Calculated properties

At the PBE0-D3(BJ)//ωB97X-D3(BJ) level, the gas-phase reaction Hf(CH3O)(MeCp)2(CH3) + Si(OH)(NH2)3 → Hf(OSi(NH2)3)(CH3O)(MeCp)(CH3) + MeCpH (second reactant: a molecular model of a silanol on nitride; surface modeled: silicon nitride; MeCpH: 1-methylcyclopentadiene) (remark: not checked against measurements) shows an activation enthalpy at 298 K relative to the separated reactants on the singlet surface of 35.9 kJ mol⁻¹. According to RPBE at r2SCAN's lattice, the H–H complex (H_i–H_i) in monoclinic HfZrO4 (hafnium zirconate) (Pc) (polar orthorhombic phase, Hf and Zr in alternate (001) planes, charge 0, C1 symmetry, local vibrational mode: the 2nd highest of 4, a rattling of H2 mixed with its rotation, which is far from harmonic) has a harmonic frequency ω of 1175 cm-1. At the LAK on r2SCAN geometries level, InGaZnO4 (R3m) with Sn on 25% of the Ga sites (3.1×10²¹ cm⁻³) (crystal with Ga and Zn in separate layers, periodic array of neutral dopants, at the undoped r2SCAN lattice, no spin-orbit coupling) (remark: not checked against measurements) shows a Fermi level relative to the conduction band minimum of the undoped host at the same electron concentration with a jellium background of 1.961 eV. According to PBEsol, an adsorbed manganese cluster of 3 atoms on clean distorted cubic TaN(100) (most stable flat-lying geometry) (remark: a soft, vacancy-free slab, unlike the real crystal) has a shortest Mn-Mn distance in the cluster of 2.72 angstrom, a nearest-neighbor distance to a surface N atom of 1.89 angstrom, a cluster charge by Bader (QTAIM) partitioning of 0.58 e, a cluster-projected net spin moment, Hirshfeld scheme of 11.5 μB and an E_adh (vs. isolated cluster at its as-adsorbed geometry, positive if bound) of 7.38 eV. At the PBEsol level, the band of the Hf-Cl stretch of Cl bonded to Hf (mixed with the torsion of OH bonded to Si; one mode per cell) at the reacting site after the step O-H* + HfCl4 → O-HfCl3* + HCl on a-SiO2 with 4.1 surface OH sites per nm² (cell area 1.5 nm²) (remark: not checked against measurements; one small patch, and a learned potential made the glass; the product may have lower forms) shows an absolute IR intensity A per cell (E-field perpendicular to the surface) of 18 km/mol. According to HSE06 on r2SCAN geometries, an O atom (bonded to 2 In and 2 Zn; 2.71 Å from the defect) at an O vacancy (charge 0; the missing O was bonded to 1 In, 1 Ga and 1 Zn; nearest metals Ga at 1.5 Å, Zn at 1.7 Å, In at 2.3 Å, Zn at 3.0 Å and Zn at 3.2 Å) in low-density non-crystalline InGaZnO4 (mass density 5.24 g/cm³) (remark: such values missed their lab check; a learned potential made the glass; the structure isn't a minimum in HSE06) has a C_Q (e²qQ/h) of ¹⁷O of -2.29 MHz. At the RPBE//r2SCAN+rVV10 level, the etch step HBr(g) → Br (on 1 Ti) + H (on 1 O) (HBr splitting its H-Br bond, starting over Ti and O) on hydroxylated anatase TiO2(001), with 4.7 terminal OH per nm² (1.28 nm² cell) (remark: not checked against measurements) shows an activation energy from the adsorbed state of 0.29 eV, an energy of the transition state relative to the isolated reactants of 0.39 eV, a transition-state energy relative to the final state, ETS − EFS of 0.21 eV and a largest cumulative energy rise between any state and a later one on the reaction pathway of 0.39 eV. At the RPBE + dilute-defect thermodynamics level, Si vacancy in PtSi (Pnma) (remark: not checked against measurements; the crystal distorts easily, so it may depend on the cell) shows a low-temperature effective formation energy at exact stoichiometry of 0.29 eV.